First-principles data

With PBE0-D3(BJ)/SMD//B3LYP-D4, we obtain for the aqueous AlCl₂(H₂O)-NHAl(OH)₂(H₂O) + HF₂⁻ reaction (Al–N cleavage, AlN cluster model) (extra explicit waters: 3, etchant: 1 M, path: new group binds to the metal first) (remark: this method missed its lab check; includes the metal's uptake of water; the metal may hold too few waters; forms with a further bridge, which can be much lower, were left out) a Gibbs energy of the reactant complex relative to the separated reactants (25 °C) of -11.6 kJ/mol, a Gibbs energy of the first transition state relative to the separated reactants (Al-F forms, 25 °C) of 15.1 kJ/mol, a Gibbs energy of the first intermediate relative to the separated reactants (with the bond whole and a new group other than water on the metal, 25 °C) of -31.4 kJ/mol, a Gibbs energy of the second transition state relative to the separated reactants (Al-F forms and 2 H transfers, 25 °C) of -14.4 kJ/mol, a Gibbs energy of the second intermediate relative to the separated reactants (with the bond whole and a new group other than water on the metal, 25 °C) of -66.5 kJ/mol and a Gibbs energy of the third transition state relative to the separated reactants (Al-N breaks, 25 °C) of -2.7 kJ/mol. With harmonic transition-state theory on optB88-vdW//rev-vdW-DF2, we obtain for SiH₃Cl* dissociation into SiH₂Cl* and H* on the Si-terminated (112) surface of tetragonal MoSi₂ with 8.1 preadsorbed Cl atoms per nm² (1.24 nm² surface supercell) (remark: the same calculation in rev-vdW-DF2 missed its lab check on clean surfaces' barriers; the surface itself rearranges; the layer has a lower arrangement that the search missed; the layer rearranges into a higher form than its reference, and a lower one may exist; may include a further rebuilding of the surface) a log10 of the forward rate constant in s⁻¹ (200 °C) of -6.4, a log10 of the forward rate constant in s⁻¹ (300 °C) of -3.2 and a log10 of the forward rate constant in s⁻¹ (400 °C) of -0.9.